First-principles data

PBE0-D3(BJ) on r2SCAN+rVV10 geometries gives one N2 molecule in densified amorphous SiO2 (at one cell's lowest site, centred 2.89 Å from the nearest atom of the undisturbed glass, closest contact N to O 2.78 Å) (remark: not checked against measurements; the glass is a bond-switching model) an E_sol (vs. free gas, < 0 if bound) of -0.11 eV.